When substitutional tin on the iridium site in Ba₂IrO₄ [I4/mmm] (1 in 5) is calculated with DFT-PBEsol, the ΔE_sub is -3.14 eV.